Computed values

With r2SCAN, we obtain for Pb substituting for In (site 2 of 3) in Ba2Pd3AgIn4 [C222] (1 in 12) a substitution energy of 0.19 eV.
With LDA, we obtain for V$_{\mathrm{Hg}}^{0}$ (site 1 of 4) in ordered Cd$_{0.2}$Hg$_{0.8}$Se$_{0.6}$Te$_{0.4}$ [No. 8] (30-atom supercell, referenced to the pure elements) (remark: doubtful: it includes the strain energy of another functional's geometry) a defect formation energy of 2.40 eV.
Calculations on V$_{\mathrm{Sc}}^{0}$ (11-fold site) in CuSc$_6$Te$_2$ [No. 189] (27-atom supercell) with r²SCAN-L yield a density of states within about 0.4 eV of the Fermi level of 1.138 states/eV per atom.
Calculations on a neutral Al interstitial in In2Ga3Al2Sb7 [Imm2] (28-atom cell) with rev-vdW-DF2 (remark: doubtful) yield a net spin moment of the cell of 0.000 μB and a largest spin moment on one atom of 0.000 μB.
Calculations on La2FeAlC [P4/mmm] with PBEsol yield a transverse speed of sound in a polycrystal of 2.616 km/s and an elastic Debye temperature of 317.3 K.
With HISS, we obtain for the (010) surface of Ba2Cu3O5 [Immm] (7.9 Å film) a work function of 4.32 eV.
With PET-MAD-S 1.6 (machine-learned potential), we obtain for Rh$_2$SrZn [No. 166] a volume of 21.9 Å³ per atom.
Calculations on Hg$_{\mathrm{Zn}}$ (next to 2 Se and 2 Te) in ordered ZnS$_{0.25}$Se$_{0.5}$Te$_{0.25}$ [No. 38] (substituted fraction x = 1/16) with r²SCAN-L (remark: doubtful: it includes the strain energy of another functional's geometry) yield a substitution energy of 1.57 eV.
With PET-OMAD-S (machine-learned potential), we obtain for the (010) surface of Sc6Ir5Pt [Cmmm] (19.9 Å film) a surface energy of 1.88 J/m².
With HSE06, we obtain for the (100) surface of SrNiGeN [P4/nmm] (5.6 Å film) (remark: doubtful: it includes the strain energy of another functional's geometry) a surface energy of 1.19 J/m².
Calculations on Ag$_{\mathrm{i}}^{0}$ in AgO$_2$Rb [No. 47] (32-atom supercell) with TASK yield a net spin moment of the cell of 1.005 μB and a largest spin moment on one atom of 0.081 μB.
Calculations on the (010) facet of Si$_4$Y$_3$Zn$_2$ [No. 12] (8.1 Å thick film) with PBEsol yield a work function of 4.12 eV.